Crystal, Symmetry, Case, Method, Remark, Result
orthorhombic B7N4P3, #44, "C atom occupying a N lattice site (site 3 of 4), 12.5% C doping", r²SCAN+D3(BJ), -, calculated occupied-unoccupied gap 0.000 eV
monoclinic In2PdSc, #12, "(110)-oriented surface, 4.5 Å slab", DFT-r2SCAN, -, average nearest-neighbor distance 2.780 angstrom; z_max − z_min of the slab's atomic positions 2.832 angstrom; minimum interatomic distance 2.612 angstrom
orthorhombic Nb2ZrC2, #71, "(100)-oriented surface, 6.4 Å slab", DFT-r2SCAN, -, density of states within about 0.2 eV of the Fermi energy 0.386 states/eV per atom
cubic Pd2MgSb, #225, "(110)-oriented surface, 4.6 Å slab", DFT-PBEsol, -, WF 4.17 eV
Hf2Se3Te, P3m1, "neutral Hf vacancy (site 3 of 4), 36-atom cell", rMS-RPBEl, -, density of states within about 0.4 eV of the Fermi energy 0.125 states/eV per atom
orthorhombic MoTaO4, #65, "(100)-oriented surface, 3.5 Å slab", DFT-HSE06, -, calculated energy gap 0.00 eV
cubic FeRbCs2F6, #225, "(110)-oriented surface, 13.0 Å slab", DFT-HSE06, -, ionization potential (IP) 7.28 eV
tetragonal InPd3La2Si4, #115, "Cu atom occupying a Pd lattice site (5-fold site), 1/12 substitution", DFT-PBEsol, -, density of states within about 0.4 eV of the Fermi energy 0.331 states/eV per atom
TaHf2SSe5, -, sheet, DFT-r2SCAN, doubtful, density of states within about 0.4 eV of the Fermi energy 0.373 states/eV per atom
Ni2PtCo2, -, "(110) film, ~7 Å thick, indexed on the ordered crystal's axes, outermost Pt replaced by Mn", DFT-PBEsol, -, magnetization M 1.38 μB per atom
Cs2AuBr7, I4/mmm, "(100) surface, 8.0 Å film", DFT-r2SCAN, -, conduction band minimum below the vacuum level 5.12 eV
Mg2Ag2In, -, "(100) film, about 8 Å thick (on the ordered crystal's own axes), with Cu for the outermost Ag", DFT-PBEsol, -, average nearest-neighbor distance 2.673 angstrom; vertical distance between the top and bottom atoms 6.209 angstrom; distance from a substituted site to the nearest host atom in the film 2.646 angstrom